When formation of cyclo[CCCH2CHCHCCH2CH]* and H* from cyclo[CCCH2CHCHCHCH2CH]* on the Rh(211) facet is calculated with harmonic transition-state theory on r²SCAN+rVV10//rev-vdW-DF2 (remark: the same calculation in rev-vdW-DF2 missed its lab check on barriers; the slab's lower magnetic state isn't used), the log10 of the forward rate coefficient in s⁻¹ at 200 °C is 4.3, the log10 of the forward rate coefficient in s⁻¹ at 300 °C is 5.8, the log10 of the forward rate coefficient in s⁻¹ at 400 °C is 6.9 and the log10 of the reverse rate constant in s⁻¹ at 300 °C, per site at unit coverages is 6.9.
When the reaction Ru(dmpd)2* → Ru(CH3C(CH)CHC(CH2)CH3)(dmpd)* + H* on Ru(0001) precovered with 5.0 H per nm² (1.59 nm² cell, dmpd: 2,4-dimethylpentadienyl) is calculated with harmonic transition-state theory on r²SCAN+rVV10//rev-vdW-DF2 (remark: the same calculation in rev-vdW-DF2 missed its lab check on clean surfaces' barriers; the search may have missed a lower arrangement of the layer; the barrier may be too low, as DFT didn't follow the whole path; no saddle, as the path falls straight to the products; may be too fast, as any rise to the separated fragments isn't counted), the log10 of the forward rate coefficient in s⁻¹ at 200 °C is 13.0, the log10 of the forward rate coefficient in s⁻¹ at 300 °C is 13.1 and the log10 of the forward rate coefficient in s⁻¹ at 400 °C is 13.1.
When the reaction Ti(N(CH3)2)2Cl2* → Ti(N(CH3)2)Cl2* + N(CH3)2* on N/Ti-terminated TiN(100) is calculated with harmonic transition-state theory on RPBE//rev-vdW-DF2, the log10 of the forward rate coefficient in s⁻¹ at 200 °C is -2.0, the log10 of the forward rate coefficient in s⁻¹ at 300 °C is 0.8, the log10 of the forward rate coefficient in s⁻¹ at 400 °C is 2.7, the log10 of the reverse rate constant in s⁻¹ at 300 °C, per site at unit coverages is 2.8 and the base-10 logarithm of the reactive sticking coefficient at 300 °C is -16.7.
We ran harmonic transition-state theory on rev-vdW-DF2 on CH2CH(C)O(ads) → CHCH(C)O(ads) + H(ads) on the Mo(111) surface (remark: this method missed its lab check on barriers) and found that its log10 of the forward rate coefficient in s⁻¹ at 200 °C is 7.2, its log10 of the forward rate coefficient in s⁻¹ at 300 °C is 8.2, its log10 of the forward rate coefficient in s⁻¹ at 400 °C is 8.9 and its log10 of the reverse rate constant in s⁻¹ at 300 °C, per site at unit coverages is 3.8.
When the elementary step cyclo[CH(SiI)CHCHCHCH]* → cyclo[CH(Si)CHCHCHCH]* + I* on ScSi(010) (Sc/Si termination, lattice parameters c < a < b) is calculated with harmonic transition-state theory on RPBE//rev-vdW-DF2 (remark: the path may rise further; a lower path, on which other bonds change too, may exist; the barrier may be far too high, as the path may not begin at the reactant's lowest pose; only an estimate, as no saddle converged), the log10 of the forward rate coefficient in s⁻¹ at 200 °C is -2.5, the log10 of the forward rate coefficient in s⁻¹ at 300 °C is 0.0 and the log10 of the forward rate coefficient in s⁻¹ at 400 °C is 1.7.
When the reaction Al(N(CH3)2)3F* → Al(N(CH3)2)2F* + N(CH3)2* on Al-terminated γ-TiAl(110) is calculated with harmonic transition-state theory on r²SCAN+rVV10//rev-vdW-DF2 (remark: the same calculation in rev-vdW-DF2 missed its lab check on barriers; the slab's lower magnetic state isn't used), the log10 of the forward rate coefficient in s⁻¹ at 200 °C is 7.6, the log10 of the forward rate coefficient in s⁻¹ at 300 °C is 8.6, the log10 of the forward rate coefficient in s⁻¹ at 400 °C is 9.3 and the log10 of the reverse rate constant in s⁻¹ at 300 °C, per site at unit coverages is 1.9.
We ran harmonic transition-state theory on r²SCAN+rVV10//rev-vdW-DF2 on CH3NH2* dissociation to CH3NH* and H* on C54-phase TiSi2(131) with mixed Si/Ti termination (indexed with a < b < c) (remark: the same calculation in rev-vdW-DF2 missed its lab check on barriers) and found that its log10 of the forward rate coefficient in s⁻¹ at 200 °C is 3.5, its log10 of the forward rate coefficient in s⁻¹ at 300 °C is 5.1, its log10 of the forward rate coefficient in s⁻¹ at 400 °C is 6.3, its log10 of the reverse rate constant in s⁻¹ at 300 °C, per site at unit coverages is 6.2 and its base-10 logarithm of the reactive sticking coefficient at 300 °C is 0.0.
We ran harmonic transition-state theory on r²SCAN+rVV10//rev-vdW-DF2 on *Sc(C2H5)Br2 → *Sc(C2H4)Br2 + *H on the Al/Sc-terminated Al3Sc(111) facet (remark: the same calculation in rev-vdW-DF2 missed its lab check on barriers; the barrier may be too low, as DFT didn't follow the whole path) and found that its log10 of the forward rate coefficient in s⁻¹ at 200 °C is 5.3, its log10 of the forward rate coefficient in s⁻¹ at 300 °C is 6.7, its log10 of the forward rate coefficient in s⁻¹ at 400 °C is 7.7 and its log10 of the reverse rate constant in s⁻¹ at 300 °C, per site at unit coverages is 7.0.
When N(CH3)3 transfer from adsorbed AlH(N(CH3)3) to the Al-terminated Al3Ti(110) surface (leaving adsorbed AlH) is calculated with harmonic transition-state theory on optB88-vdW//rev-vdW-DF2 (remark: the same calculation in rev-vdW-DF2 missed its lab check on barriers), the log10 of the forward rate coefficient in s⁻¹ at 200 °C is 8.5, the log10 of the forward rate coefficient in s⁻¹ at 300 °C is 9.4, the log10 of the forward rate coefficient in s⁻¹ at 400 °C is 10.0 and the log10 of the reverse rate constant in s⁻¹ at 300 °C, per site at unit coverages is 8.1.
When the dissociation of adsorbed Ta(CH3NCH2) into adsorbed Ta and adsorbed CH3NCH2 on the Si-terminated TaSi2(10-12) surface is calculated with harmonic transition-state theory on optB88-vdW//rev-vdW-DF2 (remark: the same calculation in rev-vdW-DF2 missed its lab check on barriers), the log10 of the forward rate coefficient in s⁻¹ at 200 °C is -6.5, the log10 of the forward rate coefficient in s⁻¹ at 300 °C is -3.2, the log10 of the forward rate coefficient in s⁻¹ at 400 °C is -0.9 and the log10 of the reverse rate constant in s⁻¹ at 300 °C, per site at unit coverages is 4.4.
When SiFN(CH3)2(ads) → N(CH3)2(ads) + SiF(ads) on IrSi(011) with Si termination, axes b < a < c is calculated with harmonic transition-state theory on r²SCAN+rVV10//rev-vdW-DF2 (remark: the same calculation in rev-vdW-DF2 missed its lab check on barriers), the log10 of the forward rate coefficient in s⁻¹ at 200 °C is 4.7, the log10 of the forward rate coefficient in s⁻¹ at 300 °C is 6.3, the log10 of the forward rate coefficient in s⁻¹ at 400 °C is 7.5 and the log10 of the reverse rate constant in s⁻¹ at 300 °C, per site at unit coverages is 11.4.
When the reaction cyclo[C(CCH)CCHCHCH]* + O* → cyclo[C(CCH)CCCHCH]* + OH* on Ir(211) is calculated with harmonic transition-state theory on rev-vdW-DF2 (remark: this method missed its lab check on barriers; the barrier may be too low, as DFT didn't follow the whole path), the log10 of the site-normalized forward rate constant in s⁻¹ at unit coverages, 200 °C is -6.1, the log10 of the site-normalized forward rate constant in s⁻¹ at unit coverages, 300 °C is -2.8, the log10 of the site-normalized forward rate constant in s⁻¹ at unit coverages, 400 °C is -0.5 and the log10 of the reverse rate constant in s⁻¹ at 300 °C, per site at unit coverages is 2.6.
When the surface reaction NH3_ads → NH2_ads + H_ads on CoSi2(110), Co/Si termination is calculated with harmonic transition-state theory on rev-vdW-DF2 (remark: this method missed its lab check on barriers), the log10 of the forward rate coefficient in s⁻¹ at 200 °C is 3.1, the log10 of the forward rate coefficient in s⁻¹ at 300 °C is 4.7, the log10 of the forward rate coefficient in s⁻¹ at 400 °C is 5.8, the log10 of the reverse rate constant in s⁻¹ at 300 °C, per site at unit coverages is 2.3 and the base-10 logarithm of the reactive sticking coefficient at 300 °C is -2.5.
When the reaction WBr5* + Si* → WBr4* + SiBr* on Si-terminated tetragonal WSi2(112) is calculated with harmonic transition-state theory on r²SCAN+rVV10//rev-vdW-DF2 (remark: the same calculation in rev-vdW-DF2 missed its lab check on barriers; further bonds break past the saddle), the log10 of the site-normalized forward rate constant in s⁻¹ at unit coverages, 200 °C is 3.6, the log10 of the site-normalized forward rate constant in s⁻¹ at unit coverages, 300 °C is 5.1 and the log10 of the site-normalized forward rate constant in s⁻¹ at unit coverages, 400 °C is 6.2.
We ran harmonic transition-state theory on RPBE//rev-vdW-DF2 on the reaction CHCHCCHC* + O* → CCHCCHC* + OH* on Ni(111) and found that its log10 of the site-normalized forward rate constant in s⁻¹ at unit coverages, 200 °C is -2.4, its log10 of the site-normalized forward rate constant in s⁻¹ at unit coverages, 300 °C is 0.3, its log10 of the site-normalized forward rate constant in s⁻¹ at unit coverages, 400 °C is 2.3 and its log10 of the reverse rate constant in s⁻¹ at 300 °C, per site at unit coverages is 3.4.
When the reaction Ru(acac)2(CO)2* → Ru(CH3C(O)CC(CH3)O)(acac)(CO)2* + H* on Al-terminated RuAl(100) precovered with 1.9 acac per nm² (1.61 nm² cell, acac: acetylacetonate) is calculated with harmonic transition-state theory on r²SCAN+rVV10//rev-vdW-DF2 (remark: the same calculation in rev-vdW-DF2 missed its lab check on clean surfaces' barriers; the barrier may be too high, as the path starts above the reactants' lowest state; may be too fast, as any rise to the separated fragments isn't counted), the log10 of the forward rate coefficient in s⁻¹ at 200 °C is 4.1, the log10 of the forward rate coefficient in s⁻¹ at 300 °C is 5.5 and the log10 of the forward rate coefficient in s⁻¹ at 400 °C is 6.5.
We ran harmonic transition-state theory on r²SCAN+rVV10//rev-vdW-DF2 on the reaction Rh(Me-amd)(CO)* → Rh(Me-amd)* + CO* on Si-terminated MnP-type RhSi(011) (axes b < a < c) (Me-amd: N,N'-dimethylacetamidinate) (remark: the same calculation in rev-vdW-DF2 missed its lab check on barriers) and found that its log10 of the forward rate coefficient in s⁻¹ at 200 °C is -1.7, its log10 of the forward rate coefficient in s⁻¹ at 300 °C is 0.8, its log10 of the forward rate coefficient in s⁻¹ at 400 °C is 2.6 and its log10 of the reverse rate constant in s⁻¹ at 300 °C, per site at unit coverages is 7.1.
When the reaction SiHN(C(CH3)(NCH(CH3)2))(CH(CH3)2)* → iPr-amd* + SiH* on Cu(111) (iPr-amd: N,N'-diisopropylacetamidinate) is calculated with harmonic transition-state theory on r²SCAN+rVV10//rev-vdW-DF2 (remark: the same calculation in rev-vdW-DF2 missed its lab check on barriers), the log10 of the forward rate coefficient in s⁻¹ at 200 °C is 7.5, the log10 of the forward rate coefficient in s⁻¹ at 300 °C is 8.4, the log10 of the forward rate coefficient in s⁻¹ at 400 °C is 9.0 and the log10 of the reverse rate constant in s⁻¹ at 300 °C, per site at unit coverages is 9.6.
When the reaction SiH3I* → SiH2I* + H* on Co/Si-terminated CoSi(100) is calculated with harmonic transition-state theory on RPBE//rev-vdW-DF2 (remark: it probably has a faster way to split), the log10 of the forward rate coefficient in s⁻¹ at 200 °C is 10.4, the log10 of the forward rate coefficient in s⁻¹ at 300 °C is 11.0, the log10 of the forward rate coefficient in s⁻¹ at 400 °C is 11.3, the log10 of the reverse rate constant in s⁻¹ at 300 °C, per site at unit coverages is 9.4 and the base-10 logarithm of the reactive sticking coefficient at 300 °C is 0.0.
When the reaction Si3H8* → SiH3SiH2* + SiH3* on Mo/Si-terminated tetragonal MoSi2(110) is calculated with harmonic transition-state theory on optB88-vdW//rev-vdW-DF2 (remark: the same calculation in rev-vdW-DF2 missed its lab check on barriers; an adsorbate has partly split; it probably has a faster way to split), the log10 of the forward rate coefficient in s⁻¹ at 200 °C is 11.6, the log10 of the forward rate coefficient in s⁻¹ at 300 °C is 11.7, the log10 of the forward rate coefficient in s⁻¹ at 400 °C is 11.8 and the log10 of the reverse rate constant in s⁻¹ at 300 °C, per site at unit coverages is 10.9.
We ran harmonic transition-state theory on r²SCAN+rVV10//rev-vdW-DF2 on AlH3(N(CH3)3)* → AlH2(N(CH3)3)* + H* on Al-terminated Al3Ta(110) (remark: the same calculation in rev-vdW-DF2 missed its lab check on barriers; the saddle is mainly another motion than the bond's breaking) and found that its log10 of the forward rate coefficient in s⁻¹ at 200 °C is 9.7, its log10 of the forward rate coefficient in s⁻¹ at 300 °C is 10.4, its log10 of the forward rate coefficient in s⁻¹ at 400 °C is 10.9 and its base-10 logarithm of the reactive sticking coefficient at 300 °C is 0.0.
We ran harmonic transition-state theory on RPBE//rev-vdW-DF2 on the dissociation step *CH3N(CH3)CHC → *N(CH3)2 + *CHC on the (110) facet of NiAl terminated by both Al and Ni and found that its log10 of the forward rate coefficient in s⁻¹ at 200 °C is 3.3, its log10 of the forward rate coefficient in s⁻¹ at 300 °C is 5.2, its log10 of the forward rate coefficient in s⁻¹ at 400 °C is 6.6 and its log10 of the reverse rate constant in s⁻¹ at 300 °C, per site at unit coverages is 8.8.
When the reaction of adsorbed ZnCl with adsorbed H to form adsorbed Zn and adsorbed HCl on W(110) is calculated with harmonic transition-state theory on rev-vdW-DF2 (remark: this method missed its lab check on barriers; no saddle was found on the path), the log10 of the site-normalized forward rate constant in s⁻¹ at unit coverages, 200 °C is -7.8, the log10 of the site-normalized forward rate constant in s⁻¹ at unit coverages, 300 °C is -3.6, the log10 of the site-normalized forward rate constant in s⁻¹ at unit coverages, 400 °C is -0.6 and the log10 of the reverse rate constant in s⁻¹ at 300 °C, per site at unit coverages is 11.6.
We ran harmonic transition-state theory on rev-vdW-DF2 on the reaction Cu(dmap)2* → Cu(CH3N(CH3)CH2CH(CH2)O)(dmap)* + H* on Al-terminated θ-CuAl2(001) precovered with 15.9 Al per nm² (1.83 nm² cell, dmap: 1-dimethylamino-2-propoxide) (remark: this method missed its lab check on clean surfaces' barriers; an adsorbed state may be short-lived; the surface itself rearranges; only an estimate, as no saddle converged; may be too fast, as any rise to the separated fragments isn't counted) and found that its log10 of the forward rate coefficient in s⁻¹ at 200 °C is -9.6, its log10 of the forward rate coefficient in s⁻¹ at 300 °C is -6.0 and its log10 of the forward rate coefficient in s⁻¹ at 400 °C is -3.5.